First-principles data

Al adatom on Al(100); r²SCAN+rVV10; distance to the nearest Al atom (at the easiest hop's saddle): 2.68 Å; height above the clean surface's outermost atom (at the easiest hop's saddle): 2.18 Å; magnitude of its Hirshfeld spin moment (at the easiest hop's saddle): 0.00 μB
a single Cu adatom on one layer of pseudomorphic Al on Ru(0001); r²SCAN+rVV10 (remark: the added element's arrangement is assumed); distance to the nearest Al atom (at the easiest hop's saddle): 2.32 Å; height above the clean surface's outermost atom (at the easiest hop's saddle): 1.72 Å; magnitude of its Hirshfeld spin moment (at the easiest hop's saddle): 0.00 μB